First-principles data

## triclinic Sc5Cu5O13 (#1)
HSE results
sizes of the largest moments within atomic spheres (Cu): 0.69 μB
sizes of the largest moments within atomic spheres (O): 0.14 μB

## cubic ZrMnF6 (#225)
HSE results
sizes of the largest moments within atomic spheres (Mn): 4.29 μB

## monoclinic MoNpCa2O6 (#14)
HSE results
sizes of the largest moments within atomic spheres (Np): 2.00 μB
sizes of the largest moments within atomic spheres (Mo): 1.63 μB

## rhombohedral CrV3P6O24 (#146)
HSE results
sizes of the largest moments within atomic spheres (Cr): 2.43 μB